Simulation summary

compound, case, functional, remark, Schottky barrier for electrons Φ_Bn (P away from the contact) [eV], electron barrier Φ_e at the interface with positive bound polarization charge [eV], hole barrier height for polarization directed away from the interface [eV], hole injection barrier at the electrode to which the polarization points [eV]
a shorted capacitor of polar (Pca21) Hf0.5Zr0.5O2 (001) between NiO2-ended LaNiO3(001) electrodes, "8 cation planes thick, ordered alloy, cubic perovskite LaNiO3 strained to fit the film, abrupt single-domain model, polarization counted from cubic fluorite", PBEsol on r²SCAN+rVV10 geometries, "the same calculation in HSE06 missed its lab check; the electrode is strained by up to 6.2%; an electrode reconstructed; a band edge is near the Fermi level in r2SCAN+rVV10, so carriers may spill into the film", 3.90, 3.88, 0.14, 0.16
"short-circuited Pt/o-Hf₀.₅Zr₀.₅O₂/Pt heterostructure (polar Pca2_1 phase, all layers (111)-oriented)", "monodomain ordered-alloy ferroelectric 8 cation layers thick, fcc Pt constrained to its in-plane lattice, abrupt interfaces, polarization with respect to Fm-3m fluorite", RPBE on r²SCAN+rVV10 geometries, the same calculation in HSE06 missed its lab check; an electrode reconstructed, 2.18, 2.16, 1.96, 1.98